Simulation summary

Task: estimate the DFT (r2SCAN) result for the (001) surface plane of cubic CrSbSe (P2₁3, No. 198) (film thickness 6.3 Å).
Answer: largest spin moment on one atom 3.299 μB

Q: What does DFT (r2SCAN) give for Sb_Te in trigonal KNaCu₂Te₂ (potassium sodium copper telluride) (P3̄m1, No. 164) (substitution level 1/8) (remark: doubtful)?
A: The net spin moment of the cell is 0.374 μB and the largest spin moment on one atom is 0.031 μB.